At the r2SCAN+rVV10 level, Hf-doped Sr<sub>4</sub>Ti<sub>3</sub>O<sub>10</sub> (Ruddlesden-Popper phase, 2 Ti replaced per 2 formula units) (lowest-energy configuration in the search, zero-stress geometry, symmetry P21/c) (remark: not checked against measurements; the Ruddlesden-Popper cell can't hold tilts that may lower it; its symmetry isn't settled) shows an effective coordination number of Ti of 6, a largest displacement of Ti from its ideal site of 0.12 Å, a mean bond length of Hf of 2.054 Å, a shortest bond of Hf of 2.038 Å, an effective coordination number of Hf of 6 and a largest displacement of Hf from its ideal site of 0.00 Å.
According to r2SCAN+rVV10, Ti-doped polar orthorhombic Hf<sub>0.5</sub>Zr<sub>0.5</sub>O<sub>2</sub> (Pca2₁) with Ti on 12.5% of cation sites ((001)-oriented film at -2% biaxial strain, single Hf<sub>14</sub>Zr<sub>14</sub>Ti<sub>4</sub>O<sub>64</sub> special quasirandom structure) has an effective coordination number of Ti of 6.3, a mean bond length of Ti of 2.017 Å, an effective coordination number of Hf of 6.8, a mean bond length of Hf of 2.113 Å, an effective coordination number of Zr of 6.8 and a mean bond length of Zr of 2.125 Å.